Simulation summary

* ordered RbMg0.5Zn1.5F6 in R-3m, No. 166: r²SCAN nearest-neighbour bond length d(Zn–F) 1.91 Å, nearest-neighbour bond length d(Mg–F) 1.97 Å, nearest-neighbour bond length d(Rb–F) 3.05 Å